r²SCAN predicts that Pb2SiO4 [Imm2] has an E<sub>form</sub> of -2.00 eV atom⁻¹. When Pb2SiO4 (phase not stated) is measured, the formation enthalpy is -329.3 kcal/mol (298 K). r²SCAN+rVV10 gives Te<sub>2</sub>SO<sub>7</sub> [Pmn2<sub>1</sub>] a magnetization M of 0.00 μ_B/atom. r²SCAN+rVV10 predicts that Cs2CrCl6 [I4/mmm] has a theoretical density of 3.44 g/cc, an E<sub>hull</sub> (compound itself excluded from the hull) of 31 meV per atom and an energy of cohesion of 3.29 eV atom⁻¹. r²SCAN+rVV10 predicts that RbHg2AsBr2 [Amm2] has an E<sub>form</sub> of -0.76 eV atom⁻¹. r²SCAN's bands fitted to HSE06's (with spin-orbit coupling) predicts that ordered Sn<sub>0.5</sub>Ge<sub>0.5</sub>Te [R3m] (temperature: 600, bands: hse06, carriers: holes, doping: 19) has a SOC-included HSE06 gap of the input bands of 0.40 eV. r²SCAN+rVV10 gives Mg<sub>2</sub>HgSb<sub>2</sub> [P3m1] a magnetization M of 0.00 μ_B/atom. Boltzmann equation in r²SCAN gives CsAsTeO<sub>6</sub> [P312] an off-diagonal share of the lattice thermal conductivity at 300 K from r2SCAN Boltzmann transport of 2 %, a lattice thermal conductivity (κ<sub>xx</sub> + κ<sub>yy</sub> + κ<sub>zz</sub>)/3 at 300 K in r2SCAN of 6.28 W/mK, a lattice thermal conductivity anisotropy ratio κ<sub>max</sub>/κ<sub>min</sub> at 300 K (BTE, r2SCAN) of 7.20, a lowest principal lattice thermal conductivity at 300 K from the phonon Boltzmann equation with r2SCAN force constants of 1.22 W/mK and a ⟨Γ/ω⟩ (phonon BTE, r2SCAN, 300 K) of 1.1 %. r²SCAN, from the optical spectrum gives BaGaSi [P-6m2] a plasma frequency of the Drude term of 3.48 eV. r²SCAN predicts that ZrRuBi [F-43m] has an atomic volume of 22.1 A^3/atom. r²SCAN gives Pt2O3F2 [C2/m] a magnetization M of 0.00 μ_B/atom. r²SCAN, of the electrons alone, at long wavelengths gives NaBaLaCl<sub>6</sub> [P3] a n of 1.790 and a birefringence of 0.037. r²SCAN+rVV10 predicts that TlAlS<sub>2</sub> [I-4m2] has a computed E<sub>gap</sub> of 1.86 eV.